DFT results

According to SCAN+rVV10, the VMoFe2 (110) surface (space group P4/mmm, #123) (3.9 Å thick film) (remark: doubtful) has an electron work function of 4.32 eV.
According to GGA-PBEsol, a thin film exposing the (100) face of Cr5Mn (thickness ≈ 13 Å, indexed as {100} in the underlying cubic cell, Fe substituted for the outermost Cr) (remark: doubtful) has an electron work function of 4.28 eV.